First-principles data

1. F_i at the Σ3 (112)[1-10] STGB in CsCl-type NiAl, 1.24 solute atoms per nm²: r2SCAN + Landauer transport (remark: this method missed its lab check on pure metals' clean boundaries; may not be converged) specific resistance added to the clean boundary's 0.136 fΩ m², specific resistance 0.427 fΩ m², mean electron reflection probability 30.9 %, Landauer conductance per area 0.7237 ×10¹⁵ S/m²
2. C impurity on an interstitial site at the 35.4° Σ27 (1 -4 1)/(-11 -4 5) asymmetric boundary in bcc Mo, site ranked 64 of 67 from the most stable by a learned potential, 0.79 solute atoms per nm²: PBEsol + Landauer transport (remark: the same calculation in r2SCAN missed its lab check on pure metals' clean boundaries) specific resistance added to the clean boundary's 0.030 fΩ m², specific resistance 0.938 fΩ m², mean electron reflection probability (incident from the (1 -4 1) grain) 54.5 %, mean electron reflection probability (incident from the (-11 -4 5) grain) 53.8 %, Landauer conductance per area 0.5773 ×10¹⁵ S/m²
3. Al at the Σ3 (112)[1-10] symmetric tilt grain boundary in fcc Ir, substituting for Ir, 1.38 solute atoms per nm²: PBEsol + SOC + Landauer transport (remark: the same calculation in r2SCAN missed its lab check on pure metals' clean boundaries; may not be converged) specific resistance added to the clean boundary's 0.067 fΩ m², specific resistance 0.669 fΩ m², mean electron reflection probability 56.0 %, Landauer conductance per area 0.8370 ×10¹⁵ S/m²
4. H-doped Σ5 (210)[001] symmetric tilt grain boundary in fcc Rh, interstitial, 6.19 solute atoms per nm²: LAK + Landauer transport (remark: the same calculation in r2SCAN missed its lab check on pure metals' clean boundaries; may not be converged) specific resistance added to the clean boundary's 0.014 fΩ m², specific resistance 0.316 fΩ m², mean electron reflection probability 42.9 %, Landauer conductance per area 1.356 ×10¹⁵ S/m²
5. Mn substituting for Al at the (101)[010] symmetric tilt grain boundary in θ-CuAl2, 4.34 solute atoms per nm²: r2SCAN + Landauer transport (remark: this method missed its lab check on pure metals' clean boundaries; a lower structure of the clean boundary exists; what a magnetic solute adds depends strongly on the functional; may not be converged) specific resistance added to the clean boundary's 0.276 fΩ m², specific resistance 0.944 fΩ m², mean electron reflection probability 48.0 %, Landauer conductance per area 0.5082 ×10¹⁵ S/m²
6. substitutional S on the Al site at the Σ5(310)[001] symmetric tilt grain boundary of CsCl-type RuAl, 1.18 solute atoms per nm²: r2SCAN + Landauer transport (remark: this method missed its lab check on pure metals' clean boundaries; may not be converged) specific resistance added to the clean boundary's 0 fΩ m², specific resistance 2.39 fΩ m², mean electron reflection probability 75.8 %, Landauer conductance per area 0.3165 ×10¹⁵ S/m²
7. Si at the Σ17 (410)[001] symmetric tilt grain boundary in fcc Cu, substituting for Cu, 1.26 solute atoms per nm²: PBEsol + Landauer transport (remark: the same calculation in r2SCAN missed its lab check on pure metals' clean boundaries; may not be converged) specific resistance added to the clean boundary's 0.042 fΩ m², specific resistance 0.170 fΩ m², mean electron reflection probability 16.2 %, Landauer conductance per area 0.9533 ×10¹⁵ S/m²
8. Zn-decorated (10-11)[1-210] symmetric tilt grain boundary in hcp Ru, substituting for Ru, 2.53 solute atoms per nm²: LAK + Landauer transport (remark: the same calculation in r2SCAN missed its lab check on pure metals' clean boundaries; may not be converged) specific resistance added to the clean boundary's 0.262 fΩ m², specific resistance 0.550 fΩ m², mean electron reflection probability 47.3 %, Landauer conductance per area 0.8587 ×10¹⁵ S/m²
9. MnP-type NiSi (110) twin boundary with Ti in place of Si, 2.94 solute atoms per nm²: PBEsol + Landauer transport (remark: the same calculation in r2SCAN missed its lab check on pure metals' clean boundaries; may not be converged) specific resistance added to the clean boundary's 0.51 fΩ m², specific resistance 1.65 fΩ m², mean electron reflection probability 50.5 %, Landauer conductance per area 0.3054 ×10¹⁵ S/m²
10. S substituting for Al at the Σ11 (113)[1-10] symmetric tilt grain boundary in L12 Al3Sc, 1.81 solute atoms per nm²: r2SCAN + Landauer transport (remark: this method missed its lab check on pure metals' clean boundaries; may not be converged) specific resistance added to the clean boundary's 0.050 fΩ m², specific resistance 1.79 fΩ m², mean electron reflection probability 50.6 %, Landauer conductance per area 0.2826 ×10¹⁵ S/m²
11. S substituted for Ti at the (113) twin boundary in TiSi<sub>2</sub> (C54 structure), 1.4 solute atoms per nm², with a the shortest axis and c the longest: PBEsol + Landauer transport (remark: the same calculation in r2SCAN missed its lab check on pure metals' clean boundaries; may not be converged) specific resistance added to the clean boundary's 0.51 fΩ m², specific resistance 2.17 fΩ m², mean electron reflection probability 56.6 %, Landauer conductance per area 0.2608 ×10¹⁵ S/m²